DFT results

With hybrid DFT (HSE06), we obtain for a W-for-Ni substitution (WNi) (site 1 of 2) in lanthanum nickel oxide La₄Ni₃O₈ in I4/mmm (1 out of 6) a net magnetic moment of the simulation cell (spin only) of 8 μB.
Calculations on a vanadium-for-W substitution in magnesium tungsten oxide Mg₃WO₆ in P2₁/c (1 out of 4) with DFT (r2SCAN) yield a net magnetic moment of the simulation cell (spin only) of 1 μB and a largest single-site spin moment (m_max) of 0.248 μB.
Calculations on Pb substituting for Tl in Tl2ZrBr6 in R-3 (1 in 8) with DFT (LDA) (remark: doubtful: the moment doesn't fit the electron count, so bands are partly filled on this k-mesh) yield a net magnetic moment of the simulation cell (spin only) of 0.842 μB and a largest single-site spin moment (m_max) of 0.189 μB.
With DFT (PBEsol), we obtain for Mo substituting for Ga in wurtzite GaN in P63mc (1 in 18) (remark: doubtful: the moment doesn't fit the electron count, so bands are partly filled on this k-mesh) a net magnetic moment of the simulation cell (spin only) of 1.518 μB and a largest single-site spin moment (m_max) of 0.815 μB.
Calculations on a Se-for-Cl substitution (SeCl) in cesium thallium rhodium chloride Cs₂TlRhCl₆ in Fm3̄m (1 out of 24) with TASK yield a net magnetic moment of the simulation cell (spin only) of 1 μB and a largest single-site spin moment (m_max) of 0.418 μB.
With DFT (PBEsol), we obtain for a Co-for-Pd substitution (CoPd) (10-fold site) in intermetallic CaPd₁₂ in P6/mmm (1 out of 36) (remark: doubtful) a net magnetic moment of the simulation cell (spin only) of 3.805 μB.
With HLE16, we obtain for a neutral Sr-on-La antisite (site 2 of 4) in Sr3La4O9 in R3 (32-atom cell) a net magnetic moment of the simulation cell (spin only) of 0.995 μB and a largest single-site spin moment (m_max) of 0.167 μB.
Calculations on a neutral vacant vanadium site (Va_V) in niobium vanadium oxide NbVO₅ in P4/nmm (supercell size: 28 atoms) with DFT (PBEsol) yield a net magnetic moment of the simulation cell (spin only) of 5 μB and a largest single-site spin moment (m_max) of 0.919 μB.
With PBEsol+SOC, we obtain for a Mo-for-In substitution (MoIn) (site 2 of 2) in ε-InSe (1 out of 16) a net magnetic moment of the simulation cell (spin only) of 1.057 μB, a largest single-site spin moment (m_max) of 0.889 μB and a largest absolute orbital contribution to an atom's magnetic moment of 0.017 μB.
Calculations on a vanadium-for-Hf substitution in HfZr₂S₄Se₂ in P3m1 (1 out of 4) with DFT (LDA) yield a net magnetic moment of the simulation cell (spin only) of 1.049 μB and a largest single-site spin moment (m_max) of 1.098 μB.
Calculations on a Re-for-W substitution (ReW) in scheelite-type BaWO₄ in I4₁/a (1 out of 4) with DFT (r2SCAN) yield a net magnetic moment of the simulation cell (spin only) of 1 μB and a largest single-site spin moment (m_max) of 0.673 μB.
With DFT (LDA), we obtain for Fe substituting for Mo (next to 3 S and 3 Se) in MoSSe in P3m1 (1 in 12) a net magnetic moment of the simulation cell (spin only) of 2 μB and a largest single-site spin moment (m_max) of 1.825 μB.
With DFT (PBEsol), we obtain for a neutral O interstitial (Oᵢ) in LaNiO₆At in P312 (supercell size: 27 atoms) (remark: doubtful: the cell isn't fully relaxed) a net magnetic moment of the simulation cell (spin only) of 1.56 μB and a largest single-site spin moment (m_max) of 0.103 μB.
Calculations on a neutral Cu-on-U antisite (CuU) in intermetallic UCu₅ in F4̄3m (supercell size: 24 atoms) with AM05 (remark: doubtful: the cells may be in different spin or electronic states, so their differences needn't come from the stated change) yield a net magnetic moment of the simulation cell (spin only) of 4.993 μB.
Calculations on a Br-for-S substitution (BrS) (site 6 of 7) in a sheet of Hf₅S₇Se₃ (1 out of 14) with DFT (r2SCAN) (remark: doubtful) yield a net magnetic moment of the simulation cell (spin only) of 0.333 μB and a largest single-site spin moment (m_max) of 0.043 μB.
Calculations on a Sb-for-Sn substitution (SbSn) in aluminum tin tungsten oxide Al₂SnWO₈ in Cm (1 out of 4) with mBEEF yield a net magnetic moment of the simulation cell (spin only) of 1.004 μB and a largest single-site spin moment (m_max) of 0.724 μB.